DFT results

| compound | space group | case | functional | formation energy E_f [eV] |
|---|---|---|---|---|
| CaZnSn | F-43m | neutral Sn vacancy, 24-atom cell, from the pure elements | DFT (r2SCAN) | 2.8 |